Simulation summary

Formula  Symmetry  Case  Method  Remark  Result
zinc-blende Ge$_{0.5}$Si$_{0.5}$  -  substitutional palladium on the germanium site (PdGe)  DD-RSH-CAM  unreliable, as a larger cell changes the relaxation energy greatly  Franck–Condon relaxation energy on hole trapping by the -1 charge state 0.18 eV
hydroxylated α-cristobalite SiO$_{2}$(101) (single silanols, 4.9 OH/nm²)  -  band of the O-H stretch of weakly hydrogen-bonded OH bonded to Si (4 modes per cell) at the reacting site after the step O-H* + MoOCl4 → O-MoOCl3* + HCl, A$_{cell}$ = 1.6 nm²  r2SCAN+rVV10  such values missed their lab check in r2SCAN+rVV10; the product may have lower forms; rough for a hydrogen-bonded group  Morse-corrected vibrational frequency 3555 1/cm
MoTe$_{2}$ (2H polytype, P63/mmc) containing 2.6×10²⁰ As atoms per cm³ on 1% of its Te lattice sites  -  layered bulk, neutral dopants in a periodic supercell, undoped r2SCAN+rVV10 lattice parameters, without SOC  LAK on r2SCAN+rVV10 geometries  not checked against measurements  total moment μ$_{tot}$ per dopant 0.69 μ_B; spin magnetic moment at the As site 0.06 μ_B; local magnetic moment on the neighbors of As 0.23 μ_B
reaction Rh(acac)3* → Rh(CH$_{3}$C(O)CHC(CH$_{2}$)O)(acac)2* + H* on Rh(211) precovered with 0.6 CH$_{3}$ per nm²  -  1.78 nm² cell, acac: acetylacetonate  rev-vdW-DF2  -  breaking C-H bond distance at the TS 1.43 Å; imaginary frequency of the transition state (magnitude, rigid slab) 684 1/cm; net adsorbate charge at the transition state from Bader analysis -0.52 e; ΔZPE‡ (forward) -0.20 eV
4H-SiC  -  germanium–sulfur complex (GeSi–SC), on the hexagonal C and hexagonal Si sites, net moment 1 μB at charge +1 and 0 μB at charge 0  hybrid DFT (HSE06)  the pair isn't bound at some charges; such energies were too low in their lab check  vertical photoionization energy for electron emission from charge state 0 0.93 eV; vertical PL energy, valence band hole captured by the defect at q = 0 2.21 eV; vertical excitation energy from the VBM to the defect level, initial charge state +1 3.11 eV
TiSi$_{2}$  Cmcm, #63  chlorine diffusing interstitially, Cl kicks out Si and occupies its site en route, parallel to [001], the direction of fastest transport  PBEsol + harmonic transition-state theory on rescaled r2SCAN geometries and vibrations  not checked against measurements; one hop wasn't confirmed by a DFT saddle, so a barrier may be higher; most of the impurity would be trapped at vacancies, so a measured diffusivity would be lower; reaching this path from the most stable site may cost more  base-10 logarithm of the diffusivity D (m²/s) at 100 °C -19.6; base-10 logarithm of the diffusivity D (m²/s) at 400 °C -13.4; base-10 logarithm of the diffusivity D (m²/s) at 800 °C -10.6; apparent activation energy of the diffusion coefficient at 400 °C 1.02 eV; log10 D$_{0}$ (D$_{0}$ in m²/s, T = 400 °C) -5.8
a-InGaZnO$_{4}$ cooled at a rate of 3 × 10¹² K/s  -  O atom (of a hydroxyl; neighbours Zn at 2.10 Å (which has 4 O), In at 2.17 Å (5 O), In at 2.65 Å (6 O); H at 0.974 Å; 0.97 Å from the defect) at interstitial H (charge +1; as a hydroxyl; nearest metals Ga at 2.4 Å, Zn at 2.5 Å, In at 2.6 Å, In at 3.1 Å and Zn at 3.1 Å)  DFT (r2SCAN)  such values missed their lab check; a learned potential made the glass  nuclear quadrupole coupling constant C_Q of ¹⁷O -5.63 MHz; EFG tensor asymmetry 0.40
fluorinated monoclinic HfO2(-111), with 18.3 F per nm²  -  ligand transfer F* + B(OCH3)3 → OCH3* + BF(OCH3)2, which hands OCH3 to a top Hf atom (originally bonded to 5 F and 3 O), 1.31 nm² cell  r2SCAN+rVV10  the starting site has a lower form; the surface is metastable, as it has a lower form  zero-point correction to the activation barrier from the adsorbed state -0.06 eV; ΔZPE‡ (separated reactants → TS) 0.04 eV; zero-point vibrational energy correction to the adsorption energy before reaction 0.1 eV
wurtzite GaN  P6$_{3}$mc, #186  cadmium–scandium complex (CdGa–ScGa), charge 0, spin 1/2, about Cs symmetry, nucleus: N with 3 Ga at 1.95 Å and 1 Cd at 2.28 Å, with the most spin  DD-PBE0 on HSE06 geometries  -  ¹⁴N isotropic hyperfine coupling constant 18.3 MHz; ¹⁴N anisotropic hyperfine constant b (A∥ = a + 2b) 25.5 MHz; ¹⁴N nuclear quadrupole coupling constant 3.41 MHz; net spin within the atom's Voronoi cell 0.524 electrons
Ge(100)-(2×1), with one SH and one H on each dimer, and every SH on the same side of the row  -  band of the S-H stretch of weakly hydrogen-bonded SH bonded to Ge (the lower in wavenumber of 2 such; one mode per cell) at the reacting site after the step S-H* + Hf(NMe2)4 → S-Hf(NMe2)3* + HNMe2, 1.3 nm² cell  r2SCAN+rVV10  the product may have lower forms  average length of the bonds undergoing the stretching vibration 1.356 Å; k$_{∥}$ (Cartesian, interatomic, along the bond) 22.6 eV/Å²; hydrogen-to-sulfur distance in the hydrogen bond 2.56 Å
reaction AlCl3* → AlCl2* + Cl* on Al/Sc-terminated Al3Sc(111) precovered with 2.5 (MeCp) per nm²  -  lateral cell area: 2.03 nm²  rev-vdW-DF2  this method missed its lab check on clean surfaces' barriers; the saddle has no imaginary mode on a rigid slab; the surface itself rearranges; the layer rearranges into a higher form than its reference, and a lower one may exist; may include a further rebuilding of the surface  transition-state energy relative to the gas-phase reactant -1.35 eV
gaseous CoEt(CO)4  -  name: tetracarbonyl(ethyl)cobalt  ωB97M-V//ωB97X-D3(BJ)  not checked against measurements; the double hybrid and the other functionals disagree  vertical IP 8.14 eV; adiabatic ionisation energy 7.23 eV; adiabatic electron affinity EA_ad (anion undergoes rearrangement) 1.02 eV
pristine tungsten (110) substrate  -  surface W atom (bonded to 10 W, and to C and Cu of the adsorbate; level with the adsorbate-free surface's top heavy atom) beside the adsorbed product of the step Cu(acac)2 → Cu(acac)* + acac*, θ = 0.88 nm⁻²  PBEsol ΔSCF on r2SCAN+rVV10 geometries  its lab check passed, but had no case like this; the product may have lower forms  W 4f7/2 binding energy (referenced to the Fermi level, calibrated to one measured line) 31.21 eV; ΔE$_{B}$(W 4f7/2) relative to the substrate line -0.18 eV
a-In-Zn-O (cation ratio In:Zn = 1:5)  -  Zn atom (neighbours O at 1.92, 1.95 and 2.00 Å; H at 1.63 Å; nearest metal Zn at 2.64 Å; 1.63 Å from the defect) at interstitial H (charge -1; as H on metal; nearest metals Zn at 1.6 Å, Zn at 1.7 Å, Zn at 2.9 Å, Zn at 3.2 Å and Zn at 3.2 Å)  r2SCAN ΔSCF  not checked against measurements; a learned potential made the glass; usually not the lowest form at this charge; includes a lasting rearrangement of the glass; without the cell's charged background, about 0.2 eV higher per unit of positive charge  Zn 2p BE shift vs. mean Zn BE of the defect-free film -0.03 eV
TiC  Fm$\bar{3}$m, #225  lanthanum diffusion via vacancies, substitutional on the Ti site, paired with a Ti vacancy, chemical potentials limited by the elemental phases or spontaneous vacancy formation, competing compounds neglected  RPBE on r2SCAN geometries  the same calculation in r2SCAN missed its lab check; a lower path may be missing; diffusion in real samples may be far faster  activation energy for diffusion including vacancy formation in the titanium-rich limit 5.87 eV; activation energy for diffusion including vacancy formation in the carbon-rich limit 5.37 eV
alpha-quartz GeO$_{2}$  P3$_{1}$21, #152  interstitial platinum atom ($\mathrm{Pt_{i}}$)  G0W0@r2SCAN + r2SCAN relaxation energies  a lower state may be missing; spin-orbit coupling matters here, and is left out; less sure for a partly filled d or f shell; an unsure finite-size correction; a charge may not be stable; the host's gap may be too narrow; not converged with the cell's size; not checked against measurements  (2+/+) defect level above the top of the valence band 3.50 eV